First-principles data

We ran r²SCAN on r²SCAN+rVV10 geometries on a surface Pt atom (bonded to 9 Pt, and to C of the adsorbate; 1.0 Å below the adsorbate-free surface's top heavy atom) beside the adsorbed product of the step RuCp2 → C10H9Ru* + H* (RuCp2 dissociates at a C-H bond of a ring) on Pt(111) slab with a p(2×2) array of O adatoms in threefold fcc positions (¼ monolayer) (coverage 0.94 × 10¹⁴ cm⁻²) (remark: the program warned about the relaxation's electronic state; the product may have lower forms) and found that its Pt Bader charge (ground state) is 0.09 e and its Q_Bader of Pt (final state, incl. core-hole charge) is 0.11 e.